At the LAK on r2SCAN geometries level, an O atom (bonded to 1 In and 3 Zn; to 2 In and 2 Zn without the defect; 2.45 Å from the defect) at an O vacancy holding two H (charge +2; as one H on metal and a hydroxyl; the missing O was bonded to 1 In and 3 Zn; nearest metals Zn at 1.9 Å, Zn at 2.0 Å, In at 2.2 Å, Zn at 2.2 Å and Zn at 2.8 Å) in a-InZnO (In:Zn = 1:2) (remark: such values missed their lab check; a learned potential made the glass) shows a ¹⁷O NMR quadrupolar coupling parameter C_Q of -2.19 MHz. At the r2SCAN with semicore states level, an O atom (bonded to 2 In and 1 Ga at 1.83 to 2.20 Å) in In-Ga-Zn oxide (amorphous, 3:1:1 metal atomic ratio) (defect-free quenched configuration #7) (remark: such values missed their lab check; a learned potential made the glass) shows a ¹⁷O NMR quadrupolar coupling parameter C_Q of 5.34 MHz. At the LAK on r2SCAN geometries level, an O atom (bonded to 4 In at 2.14 to 2.29 Å) in a-InZnO (In:Zn = 5:1) (defect-free quenched configuration #3) (remark: such values missed their lab check; a learned potential made the glass) shows a ¹⁷O NMR quadrupolar coupling parameter C_Q of 1.59 MHz. At the LAK on r2SCAN geometries level, an O atom (bonded to 4 In; 3.05 Å from the defect) at interstitial H (charge +1; as a hydroxyl; nearest metals In at 2.4 Å, In at 2.7 Å, In at 2.8 Å, In at 2.9 Å and In at 3.7 Å) in glassy In₂O₃ (remark: such values missed their lab check; a learned potential made the glass) shows a ¹⁷O NMR quadrupolar coupling parameter C_Q of -3.84 MHz.